Formula & Case & Theory & Remark & Result \\
\hline
clean Ru(0001) surface & reaction [CH3O3S]* + HfCl4 → Cl* + [CH3O3S]HfCl3* at a full inhibitor layer of methanesulfonic acid (bound by MeSO3H → CH3SO3* + ½ H2; 5.7 per nm²), 1.57 nm² cell, gas at 10 Pa & transition-state theory on r2SCAN+rVV10 & not checked against measurements; from a constrained structure, not a true saddle; the top may be a constrained point on the way into the layer; with estimated vibrations & log10 of the attempt frequency for reaction from the adsorbed state in s⁻¹ at 250 °C 13.2; log10 of the first-order rate constant for reaction of the adsorbed species, in s⁻¹, at 250 °C -1.5 \\
a-SiO$_{2}$ with an OH site density of 4.1 sites/nm² & reaction Mo(CO)6 → Mo(CO)5* + CO at a full inhibitor layer of octylphosphonic acid (bound by OctPO3H2 + OH* → PC8H18O3* + H2O; 4.1 per nm²), 1.45 nm² cell, gas at 10 Pa & transition-state theory on r2SCAN+rVV10 & not checked against measurements; from a constrained structure, not a true saddle; one patch of a glass that a learned potential made; the slab has a lower form; with estimated vibrations & log10 of the attempt frequency for reaction from the adsorbed state in s⁻¹ at 250 °C 12.1; log10 of the first-order rate constant for reaction of the adsorbed species, in s⁻¹, at 250 °C -45.7 \\
clean Co(0001) surface & reaction CCTBA → Co2(CO)5(C6H10)* + CO* (CCTBA = dicobalt hexacarbonyl tert-butylacetylene), 1.47 nm² cell, gas at 10 Pa & transition-state theory on r2SCAN+rVV10 & this method missed its lab check on sticking probabilities; from a constrained structure, not a true saddle; with estimated vibrations & log10 of the attempt frequency for reaction from the adsorbed state in s⁻¹ at 250 °C 13.0; log10 of the first-order rate constant for reaction of the adsorbed species, in s⁻¹, at 250 °C 9.7 \\
clean W(110) surface & reaction Hf(NMe2)4 → Hf(NMe2)3* + NMe2* (Hf(NMe2)4 = tetrakis(dimethylamido)hafnium) at a full inhibitor layer of imidazole (bound by imidazole → C3H3N2* + ½ H2; 6.1 per nm²), less one molecule per cell,, 1.48 nm² cell, gas at 10 Pa & transition-state theory on r2SCAN+rVV10 & not checked against measurements; the inhibitors move aside, over an unknown barrier; with estimated vibrations & log10 of the attempt frequency for reaction from the adsorbed state in s⁻¹ at 250 °C 8.2; log10 of the first-order rate constant for reaction of the adsorbed species, in s⁻¹, at 250 °C -14.1 \\
H-covered Si$_{0.5}$Ge$_{0.5}$(100)-(2×1) in which both atoms of every dimer carry one H each & reaction MoCl5 → MoCl5* (in which the surface's Si-Ge bond parts), 1.22 nm² cell, gas at 10 Pa & transition-state theory on r2SCAN+rVV10 & this method missed its lab check on sticking probabilities; a structure isn't fully relaxed; one random arrangement of the alloy; other bonds change too; with estimated vibrations & log10 of the attempt frequency for reaction from the adsorbed state in s⁻¹ at 250 °C 12.4; log10 of the first-order rate constant for reaction of the adsorbed species, in s⁻¹, at 250 °C 5.0 \\
amorphous HfO2 with 6.7 OH per nm² & reaction HfCl4 → HfCl3* + Cl* at a full inhibitor layer of 1,2,4-triazole (bound by triazole + OH* → C2H2N3* + H2O; 4.2 per nm²), 1.19 nm² cell, gas at 10 Pa & transition-state theory on r2SCAN+rVV10 & not checked against measurements; one patch of a glass that a learned potential made; with estimated vibrations & log10 of the attempt frequency for reaction from the adsorbed state in s⁻¹ at 250 °C 12.7; log10 of the first-order rate constant for reaction of the adsorbed species, in s⁻¹, at 250 °C -9.0 \\
bare Cu(111) & reaction [C6H5N]H* + HfCp(OMe)3 → [C6H5N]Hf(C5H5)(OMe)2* + MeOH (HfCp(OMe)3 = (cyclopentadienyl)trimethoxohafnium) at a full inhibitor layer of aniline (bound by aniline → C6H6N* + ½ H2; 5.4 per nm²), less one molecule per cell,, 1.48 nm² cell, gas at 10 Pa & transition-state theory on r2SCAN+rVV10 & not checked against measurements; with estimated vibrations & log10 of the attempt frequency for reaction from the adsorbed state in s⁻¹ at 250 °C 10.5; log10 of the first-order rate constant for reaction of the adsorbed species, in s⁻¹, at 250 °C -14.1 \\
NH$_{2}$- and H-passivated Si(100)-(2×1) with one of each on every dimer and the NH$_{2}$ groups lined up on a single side of the row & reaction Si-H* + RuCp2 → Si-Ru(C5H5)* + CpH (RuCp2 = bis(cyclopentadienyl)ruthenium), 1.18 nm² cell, gas at 10 Pa & transition-state theory on r2SCAN+rVV10 & this method missed its lab check on sticking probabilities & log10 of the attempt frequency for reaction from the adsorbed state in s⁻¹ at 250 °C 13.6; log10 of the first-order rate constant for reaction of the adsorbed species, in s⁻¹, at 250 °C -8.0 \\
4H-SiC(0001), with one H on each top Si atom & reaction Si-H* + Ru(PhEt)(Et-chd) → Si-Ru(PhEt)(Et-chd·H)* (Ru(PhEt)(Et-chd) = (1-ethyl-1,4-cyclohexadiene)(ethylbenzene)ruthenium), 0.98 nm² cell, gas at 10 Pa & transition-state theory on r2SCAN+rVV10 & this method missed its lab check on sticking probabilities; a lower path may exist; crowded by its periodic images; its electronic state is in doubt; on the hexagonally stacked one of this polytype's two terraces; the path was followed in a higher electronic state; the saddle may be that of another motion; with estimated vibrations & log10 of the attempt frequency for reaction from the adsorbed state in s⁻¹ at 250 °C 13.8; log10 of the first-order rate constant for reaction of the adsorbed species, in s⁻¹, at 250 °C -15.4 \\
pristine TiN(100) & reaction Y(MeCp)3 → C18H20Y* + H* (by C-H scission, on the surface's metal atoms; Y(MeCp)3 = tris(methylcyclopentadienyl)yttrium) at a full inhibitor layer of butanethiol (bound by BuSH → C4H9S* + ½ H2; 5.6 per nm²), 1.78 nm² cell, gas at 10 Pa & transition-state theory on r2SCAN+rVV10 & not checked against measurements; from a constrained structure, not a true saddle; its electronic state is in doubt; the inhibitors move aside, over an unknown barrier; the reference layer relaxed to a lower form; with estimated vibrations & log10 of the attempt frequency for reaction from the adsorbed state in s⁻¹ at 250 °C 13.3; log10 of the first-order rate constant for reaction of the adsorbed species, in s⁻¹, at 250 °C -38.3 \\
native oxide of molybdenum, modeled as amorphous MoO$_{3}$ with 4.1 OH per nm² & reaction O-[C3H9Si]* + Ru(EtCp)2 → O-Ru(EtCp)* + [C3H9Si]EtCp (Ru(EtCp)2 = bis(ethylcyclopentadienyl)ruthenium) at a full inhibitor layer of (dimethylamino)trimethylsilane (bound by SiMe3(NMe2) + H* → SiC3H9* + C2H7N; 2.7 per nm²), less one molecule per cell,, 1.46 nm² cell, gas at 10 Pa & transition-state theory on r2SCAN+rVV10 & not checked against measurements; a lower path may exist; a structure isn't fully relaxed; from a constrained structure, not a true saddle; its electronic state is in doubt; one patch of a glass that a learned potential made; with estimated vibrations & log10 of the attempt frequency for reaction from the adsorbed state in s⁻¹ at 250 °C 13.2; log10 of the first-order rate constant for reaction of the adsorbed species, in s⁻¹, at 250 °C -41.6 \\
bare TaN(100) (cubic, distorted) & reaction Ru(EtCp)2 → C14H17Ru* + H* (by C-H scission, with the H going to the surface's N; Ru(EtCp)2 = bis(ethylcyclopentadienyl)ruthenium), 1.54 nm² cell, gas at 10 Pa & transition-state theory on r2SCAN+rVV10 & this method missed its lab check on sticking probabilities; a structure isn't fully relaxed; the ideal slab's distortion is peculiar to this cell; with estimated vibrations & log10 of the attempt frequency for reaction from the adsorbed state in s⁻¹ at 250 °C 12.4; log10 of the first-order rate constant for reaction of the adsorbed species, in s⁻¹, at 250 °C 0.3 \\
amorphous Si$_{3}$N$_{4}$ with 4.3 NH$_{2}$ and 4.3 NH per 100 Å² of surface & reaction N-H* + Ru(EtCp)2 → N-Ru(EtCp)* + EtCpH (Ru(EtCp)2 = bis(ethylcyclopentadienyl)ruthenium) at a full inhibitor layer of octylphosphonic acid (bound by OctPO3H2 + NH2* → PC8H18O3* + NH3; 4.3 per nm²), 1.16 nm² cell, gas at 10 Pa & transition-state theory on r2SCAN+rVV10 & not checked against measurements; from a constrained structure, not a true saddle; its edge-sharing tetrahedra may be unusually reactive; one patch of a glass that a learned potential made; other bonds change too; the slab has a lower form; with estimated vibrations & log10 of the attempt frequency for reaction from the adsorbed state in s⁻¹ at 250 °C 12.9; log10 of the first-order rate constant for reaction of the adsorbed species, in s⁻¹, at 250 °C -63.6 \\
amorphous Al2O3 with 7.2 OH per nm² & reaction O-[C4H12NSi]* + MoO2(acac)2 → O-MoO(acac)2(O[C4H12NSi])* (MoO2(acac)2 = bis(acetylacetonato)dioxomolybdenum) at a full inhibitor layer of bis(dimethylamino)dimethylsilane (bound by SiMe2(NMe2)2 + H* → SiC4H12N* + C2H7N; 1.8 per nm²), less one molecule per cell,, 1.11 nm² cell, gas at 10 Pa & transition-state theory on r2SCAN+rVV10 & not checked against measurements; crowded by its periodic images; from a constrained structure, not a true saddle; one patch of a glass that a learned potential made; the slab has a lower form; with estimated vibrations & log10 of the attempt frequency for reaction from the adsorbed state in s⁻¹ at 250 °C 13.1 \\
hydroxylated monoclinic ZrO2(-111), with 4.5 bridging OH per nm², carrying the product of Ru(chd)(CO)3 → Ru(chd)(CO)2* + CO & reaction Ru(chd)(CO)2* + H2 → RuH(CO)2(chd·H)*, 1.33 nm² cell, gas at 10 Pa & transition-state theory on r2SCAN+rVV10 & not checked against measurements; other bonds change too; the adsorbed and transition states count from slightly different forms of the surface; the reference surface relaxed to a lower form; the saddle may be that of another motion; with estimated vibrations & log10 of the attempt frequency for reaction from the adsorbed state in s⁻¹ at 250 °C 12.4; log10 of the first-order rate constant for reaction of the adsorbed species, in s⁻¹, at 250 °C 4.3 \\
clean Mo(110) surface & reaction [C6H13S]* + MoO2Cl2 → Cl* + [C6H13S]MoO2Cl* at a full inhibitor layer of hexanethiol (bound by HexSH → C6H13S* + ½ H2; 5.9 per nm²), less one molecule per cell,, 1.54 nm² cell, gas at 10 Pa & transition-state theory on r2SCAN+rVV10 & not checked against measurements; from a constrained structure, not a true saddle; the adsorbed precursor is ionized, so this holds only at about one per cell; the reference layer relaxed to a lower form; the top may be a constrained point on the way into the layer; with estimated vibrations & log10 of the attempt frequency for reaction from the adsorbed state in s⁻¹ at 400 °C 12.2; log10 of the first-order rate constant for reaction of the adsorbed species, in s⁻¹, at 400 °C 4.0 \\
bare Pt(111) & reaction [C5H4N]* + Ru(tmm)(CO)3 → [C5H4N]Ru(tmm)(CO)2* + CO (Ru(tmm)(CO)3 = tricarbonyl(trimethylenemethane)ruthenium) at a full inhibitor layer of pyridine (bound by pyridine → C5H4N* + ½ H2; 4.2 per nm²), less one molecule per cell,, 1.67 nm² cell, gas at 10 Pa & transition-state theory on r2SCAN+rVV10 & not checked against measurements; from a constrained structure, not a true saddle; with estimated vibrations & log10 of the attempt frequency for reaction from the adsorbed state in s⁻¹ at 250 °C 11.8; log10 of the first-order rate constant for reaction of the adsorbed species, in s⁻¹, at 250 °C -22.8 \\
bare TiC(100) & reaction Hf(NMe2)4 → C8H23HfN4* + H* (by C-H scission; Hf(NMe2)4 = tetrakis(dimethylamido)hafnium) at a full inhibitor layer of butanethiol (bound by BuSH → C4H9S* + H*; 2.5 per nm²), 1.21 nm² cell, gas at 10 Pa & transition-state theory on r2SCAN+rVV10 & not checked against measurements; an unconfirmed saddle; with estimated vibrations & log10 of the attempt frequency for reaction from the adsorbed state in s⁻¹ at 250 °C 9.7; log10 of the first-order rate constant for reaction of the adsorbed species, in s⁻¹, at 250 °C 0.7 \\